First-principles data

Ta3W13 (Amm2), ε_[010] = +1%, uniaxial by r²SCAN → longest W bond length in the first coordination shell 2.804 angstrom, average Poisson strain -0.298 %